Compound  Symmetry  System  Theory  Remark  Result  expt.
HfZrO2STe  P21  -  GGA-PBE  doubtful: it includes the strain energy of another functional's geometry  energy of mixing ΔE_mix (reference states: Zr₂O₂STe and Hf₂O₂STe, both in space group P21) -0.483 meV atom⁻¹  -
MgCdS2  P3m1  (11-20) surface, 6.0 Å film  r2SCAN+D4  -  E_vac − E_VBM 6.43 eV  -
gallium monosulfide  -  As-for-S substitution in a sheet, 1 in 18  GGA-PBE  doubtful: it includes the strain energy of another functional's geometry  substitution energy 1.98 eV  -
InGa₂Al₃As₆  Pm  neutral Cu in an interstitial position, 24-atom cell  r²SCAN  -  theoretical largest spacing between adjacent energy levels near the Fermi level 0.976 eV; theoretical electronic gap between occupied and empty levels 0.000 eV  -
ordered Hf₀.₅Zr₀.₅O₂  P2₁/m  -  GGA-PBEsol  -  unit cell dimension a 6.277 angstrom; unit-cell edge length b 3.576 angstrom; cell length c 6.278 angstrom  -
gallium(III) antimonide(110) slab  -  8.8 Å film  HSE06  -  theoretical direct gap Eg,dir 1.456 eV  bulk GaSb (cubic, F-43m): band gap 0.7 eV (300 K)
TaNi₃(100) slab  Pmmn  6.4 Å film  LDA  doubtful: it includes the strain energy of another functional's geometry  specific surface energy 2.92 J/m2  -
FeCoB₂(100) slab  Pmn2₁  9.0 Å film  GGA-PBE  -  specific surface energy 2.99 J/m2  -